Compound  Space group  Case  Functional  Remark  Result
Ni4PtSc5  P4/mmm, #123  -  SCAN+rVV10  -  mean density of states in a window of roughly ±0.4 eV centred on E_F 0.616 states/eV per atom
Cu4NaS4  P-3m1, #164  S-site I (next to 4 Cu), x_I = 6.25%  PBEsol  -  mean density of states in a window of roughly ±0.4 eV centred on E_F 0.254 states/eV per atom
PdV8  I4/mmm, #139  -  PBEsol  -  mean density of states in a window of roughly ±0.4 eV centred on E_F 1.109 states/eV per atom
NbNiB  P-62m  -  HSE06  doubtful: the average over energy may be far from the value at the Fermi level itself, and can even change the other way  mean density of states in a window of roughly ±0.4 eV centred on E_F 0.310 states/eV per atom
Cr6LaS8  R-3, #148  -  vdW-DF-cx  -  mean density of states in a window of roughly ±0.4 eV centred on E_F 0.452 states/eV per atom
HfTiMoCu  P4mm  neutral Hf vacancy, 32-atom cell  HISS  -  mean density of states in a window of roughly ±0.4 eV centred on E_F 0.682 states/eV per atom
HfTa2MoC4  I-4m2  Sn substituting for Ta (site 1 of 2), 25% Sn  WC  -  mean density of states in a window of roughly ±0.4 eV centred on E_F 0.327 states/eV per atom
AuSi2SrZn  I-4m2, #119  neutral Au vacancy, 25 atoms/cell  HISS  -  mean density of states in a window of roughly ±0.4 eV centred on E_F 0.201 states/eV per atom
Bi3Pd12Zr  P4/mmm, #123  neutral interstitial Kr, 32 atoms/cell  SOGGA  doubtful: the average over energy may be far from the value at the Fermi level itself, and can even change the other way  mean density of states in a window of roughly ±0.4 eV centred on E_F 0.452 states/eV per atom
Ag2Pd5Zr  I4/mmm, #139  neutral Pd antisite on the Ag site, 32 atoms/cell  r2SCAN  -  mean density of states in a window of roughly ±0.4 eV centred on E_F 0.323 states/eV per atom
Co4Ga4Hf4Ir3Rh  P-43m, #215  -  PBEsol  -  mean density of states in a window of roughly ±0.4 eV centred on E_F 0.484 states/eV per atom; spin polarization P close to the Fermi level 20.72 %; largest single-site spin moment (m_max) 0.925 Bohr magnetons; E_mix (ref. HfRhCoGa and HfIrCoGa, both F-43m) -0.145 meV per atom
Au2CaPd3  P6/mmm, #191  Ca-site Cd, 1-in-6 replacement  r²SCAN+SOC  -  mean density of states in a window of roughly ±0.4 eV centred on E_F 0.546 states/eV per atom
Ga3Ir4NiY2  C222, #21  Ga-site Ge (4-fold site), 1-in-9 replacement  r2SCAN  -  mean density of states in a window of roughly ±0.4 eV centred on E_F 0.623 states/eV per atom
Au2MgY  P63/mmc, #194  Mg-site Cd, 1-in-8 replacement  PBEsol  -  mean density of states in a window of roughly ±0.4 eV centred on E_F 0.528 states/eV per atom
B2GeV5  I4/mcm, #140  neutral vanadium vacancy (14-fold site), 32 atoms/cell  PBEsol  -  mean density of states in a window of roughly ±0.4 eV centred on E_F 0.530 states/eV per atom
YAuGe  Cmc21  -  PBEsol  doubtful: the average over energy may be far from the value at the Fermi level itself, and can even change the other way  mean density of states in a window of roughly ±0.4 eV centred on E_F 0.332 states/eV per atom
Cu4In2MgTi  P4/mmm, #123  Cu-site Pd, 1-in-16 replacement  LDA  -  mean density of states in a window of roughly ±0.4 eV centred on E_F 0.359 states/eV per atom
CGaHf2  R3m, #160  neutral Hf antisite on the Ga site, 28 atoms/cell  PBEsol  -  mean density of states in a window of roughly ±0.4 eV centred on E_F 0.461 states/eV per atom
GaIn8Pt3  Pm-3m, #221  neutral Ga antisite on the Pt site, 24 atoms/cell  optB88-vdW  -  mean density of states in a window of roughly ±0.4 eV centred on E_F 0.322 states/eV per atom
CuPd6Sn2  P42/mnm, #136  -  HSE06  -  mean density of states in a window of roughly ±0.4 eV centred on E_F 0.297 states/eV per atom
In2BiO5  C2/c  Cl substituting for O (next to 2 Bi and 2 In), 1 in 20  PBEsol  doubtful: the average over energy may be far from the value at the Fermi level itself, and can even change the other way  mean density of states in a window of roughly ±0.4 eV centred on E_F 0.232 states/eV per atom
PtCu3  Pm-3m  -  HSE06  -  mean density of states in a window of roughly ±0.4 eV centred on E_F 0.272 states/eV per atom
AlFe4GaTi2  Pmma, #51  -  r²SCAN+rVV10  doubtful  mean density of states in a window of roughly ±0.4 eV centred on E_F 0.795 states/eV per atom; spin polarization P close to the Fermi level -37.34 %; largest single-site spin moment (m_max) 2.142 Bohr magnetons
tetragonal molybdenum digermanide  -  Mo-site Ta, 1-in-9 replacement  r2SCAN  -  mean density of states in a window of roughly ±0.4 eV centred on E_F 0.252 states/eV per atom